| compound | space group | functional | surface energy σ [J/m²] |
|---|---|---|---|
| intermetallic MgPt₃ (111) | Pm3̄m, #221 | PBEsol | 1.74 |